[r2SCAN] ThSnTe3 [P21/m]: calculated band gap = 0.86 eV
[SevenNet-l3i5 (machine-learned potential)] HfMo5 [Cmmm]: shear modulus (Hill average) = 28.37 GPa, Young's modulus (Hill average) = 81.77 GPa, Poisson's ratio (Hill average) = 0.441, longitudinal speed of sound in a polycrystal = 4.943 km/s, transverse speed of sound in a polycrystal = 1.607 km/s, elastic Debye temperature = 213.6 K
[PET-OMat-S (machine-learned potential)] SrCaFeGeO6 [P42/mmc]: volume = 11.5 Å³ per atom
[PBEsol] Mn4Cu3Al [Immm]: calculated band gap = 0.00 eV
[TASK] cinnabar-type mercuric selenide, +3.6% [11-20]/[1-100] shear strain: mean electron effective mass = 0.45 electron masses [experiment: unstrained HgSe (F-43m): electron mass = 0.03 m_e (density-of-states)]
[RPA@r²SCAN] Nb2FeZn [P4/mmm] (remark: doubtful: it includes the strain energy of another functional's geometry): formation energy = 0.02 eV per atom
[PBEsol+DMFT] rock-salt cobalt mononitride: largest lasting moment of a d shell in the paramagnet = 0.305 μB, largest instantaneous moment of a d shell = 1.387 μB, mass enhancement of the quasiparticles = 1.456
[PBE0] cobalt niobate [C2/m]: largest spin moment on one atom = 2.699 μB
[HSE06] Cr7Ge [Pm-3], -1% biaxial strain in the (111) plane: density of states within about 0.2 eV of the Fermi level = 0.444 states/eV per atom, energy relative to the unstrained cell = 2.338 meV/atom, mean in-plane stress, positive in tension = -3.298 GPa
[optB88-vdW] RbAgF6 [R-3m]: formation energy = -1.49 eV per atom
[PBEsol] Cd7MgS6Se2 [P3m1]: formation energy = -0.69 eV per atom
[PET-MAD-S 1.6 (machine-learned potential)] In3BiTe4 [I4/mmm]: formation energy = -0.35 eV per atom
[HSE06] Mg2Ge5ZnO8 [P4mm]: calculated band gap = 1.30 eV
[vdW-DF-C09] HfPtVS6 [P312]: formation energy = -1.11 eV per atom
[MGGAC] TaNbAu8 [P4/m]: density of states within about 0.2 eV of the Fermi level = 0.796 states/eV per atom
[PBEsol] Co2Pd3Fe [Pmm2], under uniaxial strain of -0.5% in the [001] direction: calculated band gap = 0.00 eV